DFT results

Compound, Symmetry, Functional, Calculated E_gap [eV]
Cd1 In4 Mg1 O8, "F-43m, no. 216", sX-LDA, 2.78